Computed values

(110) orthorhombic NiPdCoMn surface [No. 25], 6.3 Å film by DFT-PBEsol -> surface energy 2.0 J m⁻²
(010) monoclinic AlBN2 surface [No. 8], 4.0 Å film by optB88-vdW (remark: doubtful: it includes the strain energy of another functional's geometry) -> surface energy 3.0 J m⁻²
(110) orthorhombic SiO2 surface [No. 20], 4.4 Å film by DFT-r2SCAN -> surface energy 0.7 J m⁻² [expt.: SiO2 (phase not stated): mean surface energy 0.2577 J/m² (powder, filler surface in air, sum of dispersion and polar components, gravimetric wetting measurement)]
(010) monoclinic AlGa3As2P2 surface [No. 8], 5.9 Å film by DFT-PBEsol -> surface energy 0.9 J m⁻²
(100) tetragonal NiCoHfSi2 surface [No. 119], 3.7 Å film by DFT-PBEsol -> surface energy 2.4 J m⁻²
GaAlP2 [P3m1], (11-20) surface, 7.8 Å film by DFT (LDA) (remark: doubtful: it includes the strain energy of another functional's geometry) -> surface energy 0.9 J m⁻²
(110) beta-Hg surface, 13.4 Å film by DFT-PBEsol -> surface energy 0.3 J m⁻²
(11-20) Bh PtCo surface, 6.7 Å film by DFT-PBEsol -> surface energy 2.5 J m⁻²
(10-10) trigonal Al6As5P surface [No. 157], 18.1 Å film by DFT-PBE -> surface energy 0.7 J m⁻²
(11-20) rhombohedral Al6Ag surface [No. 148], 3.8 Å film by PET-MAD-S 1.6 (machine-learned potential) -> surface energy 1.0 J m⁻²
(0001) hcp Gd surface [No. 194], 8.5 Å film by DFT-PBEsol -> surface energy 1.0 J m⁻²
(10-10) layered hexagonal AlN surface, 5.7 Å film by PBE+D3 (remark: doubtful: it includes the strain energy of another functional's geometry) -> surface energy 2.2 J m⁻²
(001) monoclinic HfO2 surface [No. 14], 7.8 Å film by PET-OMAD-S (machine-learned potential) -> surface energy 1.5 J m⁻²
(001) monoclinic Cu2NbTi surface [No. 10], 8.8 Å film by DFT-PBEsol -> surface energy 2.3 J m⁻²
(100) monoclinic WHfO4 surface [No. 4], 9.8 Å film by SevenNet-0 (machine-learned potential) -> surface energy 1.3 J m⁻²
KAgIn2Se2 [P-3m1], (11-20) surface, 6.1 Å film by SevenNet-0 (machine-learned potential) -> surface energy 0.3 J m⁻²
(100) tetragonal Ga5W2 surface [No. 127], 13.6 Å film by DFT-PBE (remark: doubtful: it includes the strain energy of another functional's geometry) -> surface energy 1.4 J m⁻²
(100) tetragonal ZnCd2S2Se surface [No. 119], 8.1 Å film by Stillinger-Weber (force field) -> surface energy 0.9 J m⁻²
(001) monoclinic Al3Ag surface [No. 12], 4.8 Å film by DFT-PBEsol -> surface energy 0.9 J m⁻²
(001) orthorhombic AlWTi surface [No. 42], 20.9 Å film by WC (remark: doubtful: it includes the strain energy of another functional's geometry) -> surface energy 2.4 J m⁻²
Sc2O3 [P-3m1], (0001) surface, 22.2 Å film by rigid-ion Morse (force field) -> surface energy 0.5 J m⁻²
(100) orthorhombic HgGeSe2 surface [No. 31], 9.8 Å film by PW91 (remark: doubtful: it includes the strain energy of another functional's geometry) -> surface energy 0.3 J m⁻²
TiS [P-6m2], (11-20) surface, 6.4 Å film by DFT-r2SCAN (remark: doubtful: it includes the strain energy of another functional's geometry) -> surface energy 1.8 J m⁻²
(10-10) rhombohedral YLa surface [No. 166], 7.4 Å film by LDA (VWN) (remark: doubtful: it includes the strain energy of another functional's geometry) -> surface energy 1.1 J m⁻²
(100) tetragonal RuTiO4 surface [No. 113], 4.7 Å film by DFT (LDA) (remark: doubtful: it includes the strain energy of another functional's geometry) -> surface energy 1.7 J m⁻²
(010) orthorhombic Pd3Rb2Se4 surface [No. 70], 11.1 Å film by PET-OMAD-S (machine-learned potential) -> surface energy 0.7 J m⁻²
(11-20) rhombohedral Ta2CAl surface [No. 166], 4.6 Å film by MS2 (remark: doubtful: it includes the strain energy of another functional's geometry) -> surface energy 2.8 J m⁻²
(010) monoclinic AlSc3N4 surface [No. 12], 4.6 Å film by DFT-PBEsol -> surface energy 3.1 J m⁻²
(110) tetragonal AlZnMn2 surface [No. 123], 3.8 Å film by DFT-PBEsol -> surface energy 2.1 J m⁻²
CsCl-type LiHg [Pm-3m], (110) surface, 11.5 Å film by r²SCAN+SOC (remark: doubtful: it includes the strain energy of another functional's geometry) -> surface energy 0.6 J m⁻²
CrVP2 [Imm2], (010) surface, 9.4 Å film by LDA (VWN) (remark: doubtful: it includes the strain energy of another functional's geometry) -> surface energy 3.1 J m⁻²
(11-20) trigonal AlGa2As3 surface [No. 156], 8.1 Å film by PBE+D4 (remark: doubtful: it includes the strain energy of another functional's geometry) -> surface energy 0.9 J m⁻²